Simulation summary

compound	system	theory	remark	ΔE_ads relative to the clean surface (positive = weaker adsorption) [eV]
chd adsorbed on Mo(110) precovered with 2.3 (EtCp) per nm²	1.75 nm² cell, chd: 1,3-cyclohexadiene	optB88-vdW//rev-vdW-DF2	the same calculation in rev-vdW-DF2 missed its lab check on clean surfaces; the clean surface's cell may differ in width	1.51